First-principles data

compound  space group  case  functional  remark  result
NbC  #225  vacancy-mediated migration of Cd, substituting for C, as a complex with a vacant C site  r2SCAN  not checked against measurements; activation energies built on it missed their lab check  barrier to long-range 3D migration 2.96 eV; highest transition-state energy among the impurity hops, referenced to the ground-state impurity–vacancy complex 2.64 eV
ordered In₀.₂₅Al₀.₇₅P  #215  Mo substitutional on Al (Mo_Al), alloy with an ordered atomic arrangement  r2SCAN with HSE06 band edges  less sure for a partly filled d or f shell; the host's gap may be too narrow  charge-state transition level (+/0) referenced to the VBM 1.38 eV; donor ionization energy (+/0) 1.02 eV; acceptor ionization energy (0/-) 2.13 eV; charge-state transition level (0/-) under the CBM 0.27 eV
Sn-substituted Hf₀.₅Zr₀.₅O₂ (monoclinic, P21/c) with a Sn cation fraction of 6.25%  -  in-plane cell vectors of the polar phase's (001) plane scaled by 0% biaxial strain, own orientation of lowest energy, one special quasi-random Hf₁₅Zr₁₅Sn₂O₆₄ cell  r2SCAN+rVV10  not checked against measurements  relative energy with respect to the ferroelectric Pca2_1 film -28.7 meV per formula unit
a single F adatom on Au(111)  -  -  r2SCAN+rVV10  not checked against measurements  adsorption energy relative to the free atom (negative = bound) -2.988 eV
HfO₂ (amorphous, 6.7 surface F per nm²)  -  P atom (bonded to 3 H, and to Hf of the surface) of intact adsorbed PH3, adsorption density 0.84 nm⁻²  r2SCAN+rVV10  one small patch, and a learned potential made the glass; the surface is metastable, as it has a lower form; a bond of the surface opens  d(P–H) 1.41 Å; P–Hf bond length to the surface 2.83 Å; z coordinate relative to the highest non-hydrogen atom of the slab without adsorbate 0.0 Å
reaction Sc(Me-amd)3(g) + SiH3Cl(g) → ScSi(s) + 3 C2H4(g) + 6 HCN(g) + 11/2 H2(g) + HCl(g)  -  Me-amd: N,N'-dimethylacetamidinate  RPBE//rev-vdW-DF2  this method missed its lab check, putting depositions too far uphill  ΔE_elec of reaction 12.62 eV; thermodynamic driving force as ΔG of reaction at 200 °C, each gas at 1 bar 1.81 eV; thermodynamic driving force as ΔG of reaction at 300 °C, each gas at 1 bar -0.09 eV; thermodynamic driving force as ΔG of reaction at 400 °C, each gas at 1 bar -1.99 eV
gaseous Ga(C2H5)I2  -  -  ωB97X-D3(BJ)  -  permanent dipole moment 2.36 D
monoclinic ZrO₂(1̄11) hydroxylated to 4.5 bridged OH groups/nm²  -  surface O atom (bonded to H and Zr; accepting an H bond from O; 0.4 Å above the adsorbate-free surface's top heavy atom) beside intact adsorbed EtCOOH, adsorption density 0.75 nm⁻²  r2SCAN+rVV10  at best metastable, as a reacted form is lower; a bond of the surface opens  d(O–H) 0.96 Å; d(O–Zr) 2.13 Å; H···A hydrogen-bond length (accepted from O) 1.33 Å
α-Al₂O₃  -  Hf–O complex (Hf_Al–Oᵢ), charge 0, spin 1/2, about C1 symmetry, nucleus: O with 3 Al at 1.84 to 1.98 Å and 1 O at 1.88 Å, with the most spin  r2SCAN on HSE06 geometries  this charge is never the stable one; in a test radical the isotropic part was over 25% off the all-electron value  isotropic ¹⁷O HFCC -88.1 MHz; ¹⁷O anisotropic HFCC A_aniso (A∥ = A_iso + 2A_aniso) -89.6 MHz
amorphous In-Zn-O with In:Zn = 1:5  -  Zn atom (bonded to 4 O; 3.99 Å from the defect) at interstitial H (charge -1; as H on metal; nearest metals Zn at 1.6 Å, In at 1.9 Å, Zn at 2.2 Å, Zn at 3.1 Å and In at 3.2 Å)  r2SCAN  not checked against measurements; a learned potential made the glass; usually not the lowest form at this charge; includes a lasting rearrangement of the glass; without the cell's charged background, about 0.2 eV higher per unit of positive charge; with the core hole its sign may differ  initial-state Zn 1s core-level shift (CLS) from the mean Zn binding energy in the defect-free film 0.22 eV; initial-state ΔBE(Zn 1s) vs. the same atom without the defect 0.12 eV
amorphous In-Zn-O with In:Zn = 2:1  -  O atom (bonded to 4 In; 3.27 Å from the defect) at an O vacancy with one H 3.3 Å away (charge -1; as H on metal; the missing O was bonded to 3 In and 1 Zn; the metals nearest to the vacant site are In at 1.8 Å, In at 1.9 Å, In at 2.0 Å, In at 3.4 Å and In at 3.5 Å)  HSE06 on r2SCAN geometries  such values missed their lab check; a learned potential made the glass; metals trap two of the electrons, and in HSE06 such forms are almost never as stable as charge +1  nuclear quadrupole coupling constant C_Q of ¹⁷O 3.29 MHz
single Co adatom on the Mo(110) surface whose outermost layer is one-quarter Pd  -  -  transition-state theory on RPBE with r2SCAN+rVV10's prefactor  not checked against measurements; functionals disagree on its spin; the added element's arrangement is assumed  per-path rate constant for hopping in the lowest-barrier direction at 25 °C 0.056 s⁻¹; per-path rate constant for hopping in the lowest-barrier direction at 100 °C 32 s⁻¹; per-path rate constant for hopping in the lowest-barrier direction at 250 °C 45000 s⁻¹; per-path rate constant for hopping in the lowest-barrier direction at 400 °C 2.5e+06 s⁻¹
bare hexagonal La2O3(0001)  -  ordered monolayer of the phosphonic acid C10H6F17O3P (R-PO(OH)2 → RPO3H* + H*, R = 1H,1H,2H,2H-perfluorodecyl, H* on a surface anion), 2.49 molecules per nm², 1 per cell  rev-vdW-DF2  this kind of calculation missed its lab check; protons moved, so the layer isn't quite the equation's product; includes a rearrangement of the surface  film thickness from the topmost atom of the uncoated substrate to the topmost atom of the monolayer, ignoring hydrogen 12.1 Å
InGaZnO₄ (R3m) containing 1.4×10²¹ cm⁻³ of B_Ga defects (11.1% of Ga sites)  -  crystalline, separate Ga and Zn layers, periodic dopants (q = 0, site sym. m), undoped r2SCAN cell, w/o SOC  LAK on r2SCAN geometries  not checked against measurements; another form is close in energy, and other methods may prefer it  doped-to-undoped conduction band velocity ratio at the filling level for one electron per dopant, corrected for supercell band folding 0.97; unfolded CB spectral weight at EF assuming 1 e⁻ per dopant 88 %; B character of the conduction band at the Fermi level corresponding to one electron per dopant 0.8 %; pre-doping CB weight on the replaced atom at EF for 1 e⁻ per dopant 1.9 %
Al₂O₃/GaN(0001)  -  O atom (bonded to 3 Al at 1.75 to 1.82 Å; 2.6 Å from the defect's centre; 3.3 Å into the amorphous Al2O3 from the interface at the N face (000-1) of GaN) at interstitial H (charge -1; 3.2 Å into the amorphous Al2O3 from the interface at the N face (000-1) of GaN) in a stack  HSE06 ΔSCF  atoms' shifts narrowly missed their lab check; one small model of the interface; the glass has partly ordered; includes a wider rearrangement of the stack  O 1s core-level shift (CLS) referenced to the same atom in the defect-free cell -0.64 eV
Zn₂SnO₄ (P₄₁₂₂) with 6.25% F substitution for O (3.1×10²¹ cm⁻³)  -  periodic array of neutral dopants, site beside 3 Zn and 1 Sn, at the undoped r2SCAN lattice, site symmetry 1  r2SCAN  not checked against measurements; another form is close in energy, and other methods may prefer it  change in Fermi level penetration into the conduction band caused by the spin–orbit interaction (undoped host, rigid-band model, matched electron concentration) -0.001 eV